Calculated properties

formula, symmetry, case, theory, remark, result
TiNiP, Pnma, "(001) surface, 10.3 Å film", r²SCAN, -, avg. NN distance rNN 2.345 Å; separation of the film's two opposite outermost atomic planes 9.138 Å; minimum atomic pair distance r_min 2.224 Å
CaMgAl, P-62m, "(10-10) surface, 13.5 Å film", WC, doubtful: it includes the strain energy of another functional's geometry, surface energy per unit area 1.0 J m⁻²
CoPtNi2Al2, #99, -, HSE06, -, calculated electronic band gap 0.0 eV
Ca3Ni4In4, #217, "(001) slab, 3.8 Å film", LDA, -, electron work function 4.4 eV